DFT results

Task: estimate the PET-OMAD-S (machine-learned potential) result for BeCdSeTe (Pmm2) (+1% uniaxial strain along [001]).
Answer: atomic volume 24.8 A^3/atom

Q: What does HSE06 give for Ba2MgSeO6 (Fm-3m)?
A: The computed bandgap energy is 2.89 eV.

Q: What does PET-OMAD-S (machine-learned potential) give for ordered Ta0.5Nb2.5In (I4/mmm)?
A: The Hill shear modulus is 56.97 GPa, the Young's modulus (Voigt–Reuss–Hill average) is 150.9 GPa, the c11 is 241.3 GPa, the c12 is 89.66 GPa, the c13 is 108.5 GPa and the c33 is 196.6 GPa.

Task: estimate the MACE-MPA-0 (machine-learned potential) result for MgHfPtZn (F-43m) (+1.5% biaxial strain in the (001) plane, other dimensions held).
Answer: E_strain 6.229 meV/atom and avg. in-plane stress (+ = tension) 3.711 GPa

Task: estimate the PBEsol result for Ge4SnSi2C (Pm).
Answer: formation energy 0.38 eV/atom

Task: estimate the r2SCAN result for Na2CdGeSe4 (I-42m).
Answer: static dielectric constant 15.5

Task: estimate the MACE-MPA-0 (machine-learned potential) result for Al6Si5 (R-3c) (on the lattice of Al6Ge5) (remark: without LO-TO splitting).
Answer: highest-frequency Γ mode without LO–TO splitting 319 cm-1

Q: What does PBEsol give for Rb3AuBr2 (I4/mmm)?
A: The effective mass of electrons is 0.51 m_0.

Q: What does LAK give for Zr2AlN (R3m) (on the lattice of Zr2GaN)?
A: The density of electronic states g(E) within roughly 0.2 eV on either side of the Fermi level is 0.370 states/eV per atom and the avg. Fermi velocity v_F is 5.043 10⁵ m/s.

Task: estimate the r2SCAN result for Ga2Al2P3N (R3m).
Answer: effective mass of electrons 0.20 m_0

Task: estimate the PBEsol result for ZnN6 (C2).
Answer: computed bandgap energy 3.50 eV

Task: estimate the r2SCAN+D3(BJ) result for Sn2PtS4Se2 (C2/m) (+1% biaxial strain in the (100) plane).
Answer: computed bandgap energy 0.70 eV

Q: What does LDA give for ordered ScAl0.5Ga0.5 (Amm2)?
A: The atomic volume is 18.6 A^3/atom.

Q: What does HSE06 give for Ba3TaN3 (Cmcm)?
A: The computed direct band gap is 1.121 eV.

Q: What does r2SCAN give for HfPbGe2O8 (C2/m)?
A: The m_h* (harmonic average over directions) is 1.675 m_0.

Q: What does PET-OMAD-S (machine-learned potential) give for GaAl2N3 (P-3m1) (+1.2% shear strain between [0001] and [1-100])?
A: The E_strain is 0.559 meV/atom and the shear stress is 1.757 GPa.

Q: What does HSE06 give for Zr4PtZn (Cmmm)?
A: The density of electronic states g(E) within roughly 0.2 eV on either side of the Fermi level is 0.517 states/eV per atom, the Hill shear modulus is 46.83 GPa, the Young's modulus (Voigt–Reuss–Hill average) is 125.1 GPa, the ν_H is 0.336, the longitudinal acoustic velocity (polycrystalline average) is 4.705 km s⁻¹ and the shear sound speed (polycrystalline) is 2.341 km s⁻¹.

Q: What does HSE06 give for CuScO2 (Pna21) (on the lattice of CuGaO2)?
A: The computed bandgap energy is 2.65 eV.
Experiment gives unstrained CuScO2 (phase not stated) an optical gap of 3.3 eV.

Task: estimate the MACE-MPA-0 (machine-learned potential) result for Co4Cu5 (I4/mmm) (remark: without LO-TO splitting).
Answer: highest-frequency Γ mode without LO–TO splitting 216 cm-1

Q: What does PBEsol give for ordered Sn0.5Ge0.2Si0.3 (Imm2) (-2.4% biaxial strain in the (100) plane, other dimensions held)?
A: The computed bandgap energy is 0.00 eV.

Task: estimate the PBEsol result for ordered Mg0.5Zn0.5O (C2/m) (at 10 GPa).
Answer: atomic volume 9.1 A^3/atom

Q: What does HSE06+D3(BJ) give for La2CCl2 (P-3m1) (remark: without LO-TO splitting)?
A: The highest-frequency Γ mode without LO–TO splitting is 464 cm-1.

Q: What does r2SCAN give for Sc6Si2Te3Se (C2)?
A: The density is 4.725 g/cc, the mean distance to the closest neighbouring atom is 2.744 Å, the unit cell dimension a is 6.930 Å, the b-axis lattice constant is 12.23 Å, the c is 6.924 Å and the β angle of the conventional unit cell is 109.3 °.

Task: estimate the r2SCAN+SOC result for Ni3AgAu2In6 (R-3) (+4.5% biaxial strain in the (0001) plane, other dimensions held).
Answer: density of electronic states g(E) within roughly 0.4 eV on either side of the Fermi level 0.476 states/eV per atom, E_strain 43.87 meV/atom and avg. in-plane stress (+ = tension) 7.022 GPa

Q: What does PET-OMAD-S (machine-learned potential) give for Ca6SeTe2S3 (C2)?
A: The bulk modulus K is 49 GPa.

Task: estimate the r2SCAN result for Na2RuBr6 (Fm-3m).
Answer: magnetic moment 0.22 Bohr magnetons per atom

Q: What does PBEsol give for Cs2ZnF5 (P4/mmm) (+2% biaxial strain in the (001) plane, other dimensions held)?
A: The E_strain is 2.235 meV/atom and the avg. in-plane stress (+ = tension) is 0.782 GPa.

Q: What does PET-OMat-S (machine-learned potential) give for NiV (Pm-3m)?
A: The atomic volume is 12.3 A^3/atom.

Task: estimate the HSE06 result for CrMoSi4C6 (P3m1).
Answer: atomic volume 10.9 A^3/atom

Task: estimate the r2SCAN result for Fe4Al3 (I4/mmm).
Answer: atomic volume 12.7 A^3/atom

Task: estimate the WC result for CrB-type ZrAl.
Answer: density of electronic states g(E) within roughly 0.2 eV on either side of the Fermi level 0.749 states/eV per atom

Q: What does HSE06 give for MgScSn2 (P4/mmm)?
A: The computed bandgap energy is 0.00 eV.